compound & symmetry & case & theory & remark & defect formation energy [eV] \\
\hline
Li4SSe & P4/mmm & neutral native Se interstitial (Se_{i}), supercell size: 48 atoms, reference: pure elements & optB88-vdW & doubtful: it includes the strain energy of another functional's geometry & 1.98 \\
AuTi4SiN2 & P-6m2 & neutral native Au interstitial (Au_{i}), supercell size: 32 atoms, reference: pure elements & PET-OMat-S (machine-learned potential) & - & 1.52 \\
VMo3Te8 & P-6m2 & neutral vanadium on the Te site (site 1 of 4), supercell size: 36 atoms, reference: pure elements & rVV10 & - & 2.69 \\
Au3Mg2Ca3 & P-31m & neutral Ca on the Au site (CaAu), supercell size: 48 atoms, reference: pure elements & LDA & doubtful: it includes the strain energy of another functional's geometry & 1.80 \\
ZnSnMg2O4 & Pm & neutral Sn on the Mg site (SnMg) (site 1 of 2), supercell size: 32 atoms, reference: pure elements & HSE06 & - & 4.07 \\
SnCo2Mn & P4/mmm & neutral Mn vacancy (VMn), supercell size: 32 atoms, reference: pure elements & PBEsol & - & 2.22 \\
VIn2MgO6 & R3 & neutral O vacancy (Vac_{O}) (4-fold site), supercell size: 40 atoms, reference: pure elements & r2SCAN & doubtful: the cells may differ in a second way, such as a distortion that only some of them made, so their differences needn't come from the stated change & 3.71 \\
Ga2BaSi2 & Cmcm & neutral Ga vacancy (VGa), supercell size: 30 atoms, reference: pure elements & SevenNet-l3i5 (machine-learned potential) & - & 1.22 \\
HgZrS2 & R-3m & neutral Hg on the Zr site (HgZr), supercell size: 28 atoms, reference: pure elements & PBEsol & doubtful & 4.57 \\
Sc2CS & R-3m & neutral C vacancy (VC), supercell size: 28 atoms, reference: pure elements & LDA & doubtful: it includes the strain energy of another functional's geometry & 0.91 \\
Ga3PdCa3Ge2 & P31m & neutral Pd on the Ge site (PdGe), supercell size: 54 atoms, reference: pure elements & r2SCAN & - & -0.27 \\
CdMgSTe & Pmm2 & neutral S vacancy (VS), supercell size: 32 atoms, reference: pure elements & r2SCAN+D3(BJ)-ATM & - & 3.81 \\